According to DFT (PBEsol), the Au-Ag-In compound Au2AgIn in P4/mmm has a formation energy of -0.13 eV/atom.
According to r2SCAN meta-GGA, the Mn-Ga compound MnGa4 in Im-3m (-1% isotropic strain within the (111) plane) has a net magnetic moment of 0.00 μB/atom.
According to HSE06 hybrid DFT, the Mn-Ir-Cu compound MnIrCu2 in I4/mmm (remark: without LO-TO splitting) has a highest zone-center phonon frequency of 238 cm-1.
At the HSE06 hybrid DFT level, the Pd-Cu-In compound Pd4CuIn in P3m1 shows a density of states within about 0.2 eV of the Fermi level of 0.460 states/eV per atom and a spin polarisation near the Fermi level of -36.49 %.
According to HSE06+D3, TiZr3SSe7 in P3m1 (+0.5% isotropic strain within the (0001) plane) has a strain normal to the (0001) plane of -0.152 %.
According to rMS-RPBEl, the Sc-Pt-Pb compound ScPt2Pb in Fm-3m has a density of states within about 0.2 eV of the Fermi level of 0.488 states/eV per atom and a mean Fermi velocity of 6.935 10⁵ m/s.
At the HISS+SOC level, the potassium rubidium aluminum selenide KRbAl2Se4 in Pm shows a calculated smallest direct gap of 4.147 eV.
According to MACE-MPA-0 (machine-learned potential), TiPdAl in P63/mmc has a lowest optical phonon at the zone centre (negative if imaginary) of 53.71 cm⁻¹.
At the DFT-LDA level, the Ni-Cu-Al compound NiCu3Al2 in Cmmm shows a volume of 11.7 Å³/atom.
At the vdW-DF level, AgSn2 in Fm-3m (+0.8% biaxial strain in the (111) plane) (remark: doubtful) shows a density of states within about 0.2 eV of the Fermi level of 0.611 states/eV per atom and a mean Fermi velocity of 9.357 10⁵ m/s.
According to DFT (PBEsol), the lutetium iron oxide LuFeO3 in R-3c has a net magnetic moment of 0.47 μB/atom. As measured, LuFeO3 (orthoferrite, Pnma) has a saturation moment per atom of 0.0108 μB (in a saturating field, weak ferromagnetic moment of canted antiferromagnet).
According to GLLB-SC, GaAl2P3 in P3m1 has a calculated smallest direct gap of 3.273 eV.
At the r2SCAN meta-GGA level, CdHg2TeSSe in P21 shows a volume of 29.9 Å³/atom.
At the PBEsol on HSE06 bands + spin-orbit coupling level, GaBP2 in R3m shows a hole mobility at 300 K (in the basal plane) of 826.1 cm²/(V s), a hole mobility at 300 K (along the stress) of 826.1 cm²/(V s) and a hole mobility at 300 K (across the stress, on average) of 556.3 cm²/(V s).
At the r2SCAN meta-GGA level, cubic BaZrO3 in Pm-3m (-1% uniaxial strain along [001]) shows an energy relative to the unstrained cell of 1.357 meV/atom and a uniaxial stress, positive in tension of -2.968 GPa.
According to r2SCAN meta-GGA, thortveitite-type indium germanate in C2/m has a calculated band gap of 2.75 eV. Experimentally, In2Ge2O7 (C2/m) has a band gap of 4.43 eV.